DFT-r2SCAN predicts that MgZr3N4 (I4/mmm, tetragonal) has a mean Bader effective charge QB of Mg of 1.72 e, a mean Bader effective charge QB of Zr of 2.10 e and a mean Bader effective charge QB of N of -2.00 e.